First-principles data

rev-vdW-DF2 gives the band of the symmetric C-H stretch of CH2 bonded to two C (2 modes per cell) at the reacting site after the step O-H* + SiMe3(NC4H8) → O-SiMe2(NC4H8)* + CH4 on a-SiO₂ terminated by OH at an areal density of 4.1 nm⁻² (cell covering 1.5 square nanometres) (remark: such values missed their lab check in r2SCAN+rVV10; one small patch, and a learned potential made the glass; the product may have lower forms) an intensity-weighted band center in the harmonic approximation of 2950 1/cm.